Crystal  Symmetry  System  Method  Result
Ta5TiC6  Cmmm, #65  +1.5% strain along the [100] axis, no transverse cell relaxation  PET-MAD-S 1.6 (machine-learned potential)  strain-induced change in total energy 4.433 meV per atom; uniaxial stress (tension positive) 8.391 GPa
ordered Na0.5Li0.5IO3  Pc, #7  -  DFT-PBEsol  E_f -1.02 eV/atom
Ga5ScN6  P3m1  -  DFT-PBE  bulk modulus 163 GPa
K2WF4Cl2  P4/mmm  -  DFT-r2SCAN  electronic density of states near the Fermi level (within about 0.2 eV) 0.891 states/eV per atom